Computed values

Within ωB97M-V/SMD//B3LYP-D4, H₃O⁺-assisted hydrolysis of Si(OSiH₃)₃–OH (a cluster mimicking SiO₂) at the Si–O bond in water (3 additional explicit water molecules, 1 M etchant, associative mechanism) (remark: this method missed its lab check; probably too high, as the hydronium must stay beside the bond) is found to have a gas-phase electronic part of the Gibbs energy barrier at 25 °C of -37.2 kJ/mol, a continuum solvation part of the Gibbs energy barrier at 25 °C of 47.9 kJ/mol, a zero-point part of the Gibbs energy barrier at 25 °C of 9.4 kJ/mol, a thermal enthalpy part of the Gibbs energy barrier at 25 °C of -0.9 kJ/mol and an entropic (-TΔS) part of the Gibbs energy barrier at 25 °C of 58.2 kJ/mol. A surface O atom (bonded to 2 Al, and to B of the adsorbate; 0.4 Å above the adsorbate-free surface's top heavy atom) beside intact adsorbed BCl3 on bare alpha-Al₂O₃ (0001) (adsorption density 0.73 nm⁻²) was studied in r2SCAN ΔSCF on r2SCAN+rVV10 geometries (remark: its lab check passed, but had no case like this; at best metastable, as a reacted form is lower; a bond of the surface opens), where its core-level O 1s binding energy (from the vacuum level of the adsorbate-free surface, calibrated to one measured line) equals 537.53 eV, its core-level O 1s binding-energy shift (relative to the substrate's own line) equals 2.19 eV, its initial-state part of the O 1s shift (relative to the substrate's own line) equals 1.89 eV and its final-state (screening) part of the O 1s shift (relative to the substrate's own line) equals 0.30 eV. Within optB86b-vdW, monolayer WSSe (S-W-Se from bottom to top) on monolayer MoSe₂ with AbA CbC stacking (sites labeled bottom to top, uppercase for anions and lowercase for cations, strained to the same lattice parameter) (remark: not checked against measurements) is found to have an electrostatic potential step (vacuum above minus below) of 654.1 mV, an interlayer shear mode of rigid layers of 12.9 cm-1 and an interlayer breathing mode of rigid layers of 26.1 cm-1. Mo(OH)* → MoO* + H* on the Si-terminated Mo₅Si₃(110) surface was studied in optB88-vdW//rev-vdW-DF2 (remark: this method puts whole depositions too far uphill), where its reaction energy (each species adsorbed separately) equals -0.25 eV. O transfer from adsorbed MoO₂Cl₂ to the Mo/Si-terminated tetragonal MoSi₂(110) surface to give MoOCl₂* and O* was studied in harmonic transition-state theory on rev-vdW-DF2 (remark: this method missed its lab check on barriers; it probably has a faster way to split), where its log10 of the forward rate constant in s⁻¹ (200 °C) equals 9.4, its log10 of the forward rate constant in s⁻¹ (300 °C) equals 10.1, its log10 of the forward rate constant in s⁻¹ (400 °C) equals 10.6, its log10 of the backward rate constant in s⁻¹ (300 °C, per site at unit coverages) equals 7.4 and its log10 of the reaction probability per collision from the gas (300 °C) equals 0.0. the reaction Zr(N(CH3)2)(Cp)* → Zr(Cp)* + N(CH3)2* on Si-terminated ZrSi2(021) (axes c < a < b) was studied in r2SCAN+rVV10//rev-vdW-DF2 (remark: the same calculation in rev-vdW-DF2 missed its lab check), where its activation barrier from the adsorbed reactant equals 0.28 eV. Within r2SCAN, an O atom (neighbours Ga at 1.81 Å (which has 4 O), In at 2.11 Å (5 O), In at 2.24 Å (6 O)) in amorphous In-Ga-Zn oxide (In:Ga:Zn = 1:3:2) (defect-free, quenched sample 4) (remark: not checked against measurements; a learned potential made the glass) is found to have an initial-state O 1s binding-energy shift (relative to its element's mean in the defect-free film) of -0.42 eV. An Al atom (bonded to 1 O at 1.83 Å and 8 Ti at 2.67 to 3.16 Å; bonded to the added O; 4.1 Å into the electrode from the electrode's outer plane) at interstitial O (4.1 Å into the electrode from the electrode's outer plane) in a stack of monoclinic HfO2(001) between Ti3AlC(001) electrodes was studied in r2SCAN (remark: one small model of the interface; the stack's own moments are left out), where its Bader charge of Al (ground state) equals -0.50 e. Within ωB97X-D3(BJ), gaseous Mg(iPr)Cl (name: chloro(isopropyl)magnesium) is found to have a Mg-C distance (center to ligand) of 2.088 Å, a Mg-Cl distance of 2.193 Å and a C-Mg-Cl angle of 179 degrees. Within TASK on r2SCAN geometries, As-site-doped GaAs (F-43m) with 3.4×10²⁰ Se atoms per cm³ (1.56% of that sublattice) (periodic dopants in the neutral charge state, lattice vectors of the r2SCAN-relaxed undoped host, spin-orbit effects omitted) (remark: the same calculation in HSE06 missed its lab check; the sampled k-points may miss some valleys) is found to have a rise of the absorption edge (undoped host with as many electrons in jellium) of 0.584 eV, an optical effective mass (undoped host with as many electrons in jellium) of 0.188 m_e and a unscreened plasma energy (undoped host with as many electrons in jellium) of 1.59 eV. Hydrogen on the nitrogen site in wurtzite gallium nitride (charge state 0, off-center H resembling a vacancy-interstitial pair, defect density 1e20 cm⁻³, directional average) was studied in HSE06 (partly with r2SCAN force constants) + T-matrix and Boltzmann transport (remark: the same calculation in r2SCAN missed its lab check; from a small supercell, whose images affect the defect strongly), where its lattice thermal conductivity at 200 K equals 113 W/(m K), its lattice thermal conductivity at 400 K equals 69.7 W/(m K) and its lattice thermal conductivity at 600 K equals 52.8 W/(m K). one extra H2O molecule (intact or dissociated into two OH groups) in amorphous In-Ga-Zn-O (In:Ga:Zn = 3:1:2) (at a site beside a void where it rests at charge 0 as two hydroxyls, with O bonded to Zn at 1.90 Å, Zn at 1.96 Å, and O bonded to Zn at 1.93 Å, Zn at 2.04 Å, Zn at 2.13 Å) was studied in HSE06 (remark: a learned potential made the glass; not checked against measurements, and a related check on crystals missed; one site in one model; includes a lasting rearrangement of the glass), where its energy as two hydroxyls less that as the whole molecule equals -1.24 eV. Within r2SCAN+rVV10, the reaction Hf(OtBu)4 → C16H35HfO4* + H* (by C-H scission; Hf(OtBu)4 = tetrakis(tert-butoxo)hafnium) at a full inhibitor layer of trimethoxy(propyl)silane (bound by Si(nPr)(OMe)3 → SiC5H13O2* + CH2O* + ½ H2; 2.0 per nm²) on W (110), bare (in-plane cell area 1.48 nm²) (remark: an unconfirmed saddle; the inhibitors move aside, over an unknown barrier) is found to have a reacting C-H distance at the transition state of 1.59 Å, a reacting H-W distance at the transition state of 1.82 Å and a reacting C-W distance at the transition state of 2.37 Å. An In atom (bonded to 6 O at 2.17 to 2.28 Å) in amorphous phase of In-Ga-Zn-O with 10:1:1 cation stoichiometry (quenched sample no. 2, free of defects) was studied in r2SCAN (remark: such values missed their lab check, which had only other elements; a learned potential made the glass), where its quadrupole coupling C_Q of ¹¹⁵In equals -140 MHz and its field-gradient asymmetry η equals 0.68. Within r2SCAN+rVV10, HfCl4 adsorbed on bare zinc-blende ZnS(110) (coverage 0.82 per nm², intact) is found to have a shortest bond from adsorbate Hf to surface Zn of 3.06 Å, a shortest bond from adsorbate Hf to surface S of 2.83 Å, a shortest bond from adsorbate Cl to surface Zn of 2.38 Å and a largest change in Hf-Cl bond length on adsorption of 0.193 Å. the reactant complex of the gas-phase reaction Hf(CH3O)3Cp + SiH3OH → Hf(OSiH3)(CH3O)3 + CpH (singlet; second reactant: a molecular model of a lone silanol, in its smallest model; surface modeled: silica) was studied in PBE0-D3(BJ)//ωB97X-D3(BJ) (remark: not checked against measurements), where its enthalpy at 298 K relative to the separated reactants equals -46.7 kJ/mol. the reactant complex of the gas-phase ligand exchange Cu(P(CH3)3)(acac) + AlH3 → CuH(P(CH3)3) + AlH2(acac) (singlet; acac: acetylacetonate) was studied in r2SCAN-D4//ωB97X-D3(BJ) (remark: not checked against measurements), where its enthalpy at 298 K relative to the separated reactants equals -145.8 kJ/mol. Within HSE06, an oxygen-site vacancy in hafnium oxide in #29 (charge -1, spin 1/2, on the O site with 4 Hf at a mean 2.18 Å, about C1 symmetry, nucleus: Hf with 6 O at 2.08 to 2.40 Å, with the most spin) (remark: hardly checked against measurements for such a metal; the electron may be partly the host's own; the orbital term is left out, and may be large; the isotropic part lacks core polarization) is found to have an isotropic ¹⁷⁷Hf hyperfine coupling a of -9.47 MHz and an axial ¹⁷⁷Hf hyperfine coupling b (A∥ = a + 2b) of 4.52 MHz. Within HSE06 on r2SCAN geometries, an O atom (bonded to 3 In at 2.06 to 2.09 Å) in non-crystalline In-Ga oxide of metal composition In:Ga = 1:5 (quenched sample no. 1, free of defects) (remark: such values missed their lab check; a learned potential made the glass) is found to have a quadrupole coupling C_Q of ¹⁷O of 5.96 MHz. a pair of neutral As and Cd atoms in vacuum (lowest-energy spin-unrestricted solution found) was studied in scalar-relativistic Hartree-Fock (remark: unlike r2SCAN's), where its net number of unpaired spins (0.35 Å apart) equals 3, its net number of unpaired spins (2 Å apart) equals 3 and its net number of unpaired spins (2.2 Å apart) equals 3. the aqueous cleavage of the Sb-O bond of Sb(OH)2-OSb(OH)2 (a cluster model of the native oxide of a III-V compound of Sb) by HF2⁻ (3 additional explicit water molecules, 1 M etchant, associative mechanism) was studied in LC-ωPBE-D3(BJ)/SMD//B3LYP-D4 (remark: this method missed its lab check), where its Gibbs energy of the reactant complex relative to the separated reactants (25 °C) equals 17.1 kJ/mol, its Gibbs energy of the first transition state relative to the separated reactants (Sb-F forms and H transfer, 25 °C) equals 32.5 kJ/mol, its Gibbs energy of the first intermediate relative to the separated reactants (adduct, 25 °C) equals 25.7 kJ/mol, its Gibbs energy of the second transition state relative to the separated reactants (2 H transfers, 25 °C) equals 30.8 kJ/mol, its Gibbs energy of the second intermediate relative to the separated reactants (adduct, 25 °C) equals 21.0 kJ/mol and its Gibbs energy of the product complex relative to the separated reactants (25 °C) equals 0.9 kJ/mol. atomic silicon (one atom) on a freestanding monolayer h-BN nanosheet with a single N-site vacancy (the relaxed defect's two sides differ, and one is called the upper) was studied in HSE06-D3(BJ) on r2SCAN+rVV10 geometries (remark: barely checked against measurements), where its binding energy (at its deepest site, against the free atom, positive if bound) equals 5.10 eV and its energy relative to an adatom on the pristine sheet (at its deepest site) equals -4.32 eV. an extra Pd atom in amorphous Ta50Si20N30 (relaxed from the largest voids, mean over sites) was studied in r2SCAN (remark: a learned potential made the glass), where its Bader charge of Pd (at rest) equals -1.07 e, its Bader volume of Pd (at rest) equals 19.0 Å³, its magnetic moment of Pd (at rest) equals 0.0 μB and its distance from Pd to its nearest atom (at rest) equals 2.35 Å. Within PBEsol ΔSCF on HSE06 geometries, an N atom (bonded to 3 Si at 1.62 to 1.75 Å; 1.6 Å from the defect's centre; 6.2 Å into the amorphous Si3N4 from the interface) at a Si dangling bond (backed by three N) (charge +1; 6.4 Å into the amorphous Si3N4 from the interface) in a stack of SiO₂/Si₃N₄ (model 2) (remark: atoms' shifts narrowly missed their lab check; one small model of the interface) is found to have a core-level N 1s binding-energy shift (relative to the same atom without the defect) of 1.12 eV, an initial-state part of the N 1s shift (relative to the same atom without the defect) of 1.14 eV and a final-state (screening) part of the N 1s shift (relative to the same atom without the defect) of -0.02 eV.